Calculated properties

Q: What does PBEsol give for substitutional Ge on the Al site at the 1/2⟨110⟩ edge dislocation in Al (Fm-3m) (Burgers vector 1/2⟨110⟩, line along ⟨112⟩, glide plane (111), one defect per 9.8 Å of line)?
A: The shortest interatomic distance to Ge in the bulk crystal is 2.85 Å and the Löwdin partial charge of Ge in bulk material is -0.08 e.

Task: estimate the r2SCAN result for Ge_Si at a Lomer edge dislocation in Si (Fd-3m) (Burgers vector 1/2⟨110⟩, line along ⟨110⟩, glide plane (001), core structure: 5/7 ring, one defect per 15.4 Å of line) (remark: the crystal between the cell's cores is strongly sheared).
Answer: shortest bond length of Ge at the dislocation core in the 0 charge state 2.46 Å, Löwdin atomic charge of Ge at the dislocation core (defect charge state 0) -0.06 e, distance of the lowest-energy site from the dislocation core centre, charge state 0 3.1 Å and excess Voronoi volume of its most stable site in the clean dislocation core, for charge state 0 20.7 %

Task: estimate the r2SCAN result for an additional germanium atom in the amorphous InGaZnO$_{4}$ matrix (charge +4, mean over cells' lowest sites) (remark: this method missed its lab check; a learned potential made the glass).
Answer: d$_{min}$(Ge–X), X = any neighbouring atom 1.75 Å

Q: What does PBEsol give for substitutional Ge on the Cu site at the 1/2⟨110⟩ edge dislocation in Cu (Fm-3m) (Burgers vector 1/2⟨110⟩, line along ⟨112⟩, glide plane (111), one defect per 8.7 Å of line)?
A: The shortest interatomic distance to Ge in the bulk crystal is 2.54 Å and the Löwdin partial charge of Ge in bulk material is -1.16 e.

Q: What does r2SCAN give for substitutional Ge on the C sublattice at an anti-phase boundary on (110) in SiC (F-43m) (after sliding sideways from the ideal structure, charge 0)?
A: The d$_{min}$(Ge–X) at the site nearest the fault plane, X = any neighboring atom is 1.907 Å, the shortest interatomic distance to Ge at a site far from the fault is 2.163 Å and the relaxation volume far from the fault is 16.7 Å³.

Q: What does PBEsol give for substitutional Ge on the Ru site at a prismatic ⟨a⟩ edge dislocation in Ru (P6$_{3}$/mmc) (Burgers vector 1/3⟨11-20⟩, line along [0001], glide plane (1-100), one defect per 8.5 Å of line)?
A: The shortest interatomic distance to Ge in the bulk crystal is 2.65 Å and the Löwdin partial charge of Ge in bulk material is -0.41 e.

Q: What does r2SCAN give for an additional germanium atom in the amorphous Al$_{2}$O$_{3}$ matrix (charge +2, mean over cells' lowest sites) (remark: this method missed its lab check; a learned potential made the glass)?
A: The d$_{min}$(Ge–X), X = any neighbouring atom is 1.86 Å.

Q: What does r2SCAN give for Ge on P's site at the perfect screw dislocation in GaP (F-43m) (Burgers vector 1/2⟨110⟩, line along ⟨110⟩, core structure: glide set, reconstructed with a double period, one defect per 15.4 Å of line)?
A: The shortest bond length of Ge at the dislocation core in the -1 charge state is 2.37 Å, the Löwdin atomic charge of Ge at the dislocation core (defect charge state -1) is -0.04 e, the distance of the lowest-energy site from the dislocation core centre, charge state -1 is 0.6 Å and the excess Voronoi volume of its most stable site in the clean dislocation core, for charge state -1 is 1.3 %.

Task: estimate the r2SCAN result for an interstitial Ge impurity in hydrogenated silicon nitride dielectric (amorphous SiN:H, [H] = 20 at.%) (charge +2, mean over cells' lowest sites) (remark: this method missed its lab check; the glass is a bond-switching model; the guest binds to a flaw of the glass in some cells).
Answer: d$_{min}$(Ge–X), X = any neighbouring atom 1.90 Å